Calculated properties

orthorhombic Bi2MgBa2 in Cmc2_1; r2SCAN+rVV10 and r2SCAN; elastic constant C11: 62.8 GPa; elastic constant C12: 20.7 GPa; elastic constant C13: 21.8 GPa; elastic constant C22: 47.7 GPa; elastic constant C23: 21.2 GPa; elastic constant C33: 35.2 GPa
monoclinic Al2GaN3 in Cm; r²SCAN; elastic constant C11: 372 GPa; elastic constant C12: 111 GPa; elastic constant C13: 125 GPa; elastic constant C22: 393 GPa; elastic constant C23: 128 GPa; elastic constant C33: 370 GPa
tetragonal VPdO4 in I4_1md; r2SCAN+U and HSE06; elastic constant C11: 463 GPa; elastic constant C12: 36.2 GPa; elastic constant C13: 188 GPa; elastic constant C33: 476 GPa; elastic constant C44: 120 GPa; elastic constant C66: 31.5 GPa
wurtzite-derived Mg2PN3; r²SCAN; elastic constant C44: 139 GPa; elastic constant C55: 111 GPa; elastic constant C66: 76.5 GPa
tetragonal Be2LiNa2F7 in P-42_1m; r²SCAN; elastic constant C11: 68.4 GPa; elastic constant C12: 38.5 GPa; elastic constant C13: 24.5 GPa; elastic constant C33: 71.4 GPa; elastic constant C44: 10.8 GPa; elastic constant C66: 27.1 GPa
rhombohedral SiBPN4 in R3; r²SCAN; elastic constant C15: 2.2 GPa
AlPO4 in I-4; r²SCAN; elastic constant C11: 68.6 GPa; elastic constant C12: -28.7 GPa; elastic constant C13: 14.5 GPa; elastic constant C33: 66.2 GPa; elastic constant C44: 17.7 GPa; elastic constant C66: 23.3 GPa
orthorhombic Cd2MgSe3 in Imm2; r2SCAN+rVV10 and r2SCAN; elastic constant C11: 78.7 GPa; elastic constant C12: 33.2 GPa; elastic constant C13: 47.4 GPa; elastic constant C22: 78.1 GPa; elastic constant C23: 46.8 GPa; elastic constant C33: 63.5 GPa
Zn2SiO4 in I-42m; r²SCAN; elastic constant C11: 146 GPa; elastic constant C12: 92.9 GPa; elastic constant C13: 102 GPa; elastic constant C33: 135 GPa; elastic constant C44: 56.0 GPa; elastic constant C66: 47.4 GPa
orthorhombic ZnAg2GeS4 in Pmn2_1; r²SCAN; elastic constant C44: 15.3 GPa; elastic constant C55: 17.2 GPa; elastic constant C66: 15.4 GPa
AuAsOS in P21; r²SCAN; elastic constant C11: 38.6 GPa; elastic constant C12: 12.3 GPa; elastic constant C13: 6.6 GPa; elastic constant C22: 24.6 GPa; elastic constant C23: 8.3 GPa; elastic constant C33: 35.8 GPa
ZnSe in R3m; r²SCAN; elastic constant C11: 107 GPa; elastic constant C12: 49.1 GPa; elastic constant C13: 37.0 GPa; elastic constant C33: 126 GPa; elastic constant C44: 24.9 GPa; elastic constant C14: 2.0 GPa
orthorhombic BaS3 (barium trisulfide) in P2_12_12; r2SCAN+rVV10 and r2SCAN; elastic constant C44: 16.4 GPa; elastic constant C55: 17.8 GPa; elastic constant C66: 20.3 GPa
monoclinic TiCaSi2O7 in C2; r²SCAN; elastic constant C44: 61.1 GPa; elastic constant C55: 100 GPa; elastic constant C66: 61.4 GPa; elastic constant C15: -3.1 GPa; elastic constant C25: 40.4 GPa; elastic constant C35: 21.0 GPa
orthorhombic Pb2O(CO3) (dilead oxycarbonate) in P2_12_12_1; r²SCAN; elastic constant C44: 14.4 GPa; elastic constant C55: 18.7 GPa; elastic constant C66: 13.7 GPa
monoclinic MnZn4Se5 in Cm; r2SCAN and PBEsol+U; elastic constant C11: 109 GPa; elastic constant C12: 34.8 GPa; elastic constant C13: 44.2 GPa; elastic constant C22: 103 GPa; elastic constant C23: 47.6 GPa; elastic constant C33: 97.6 GPa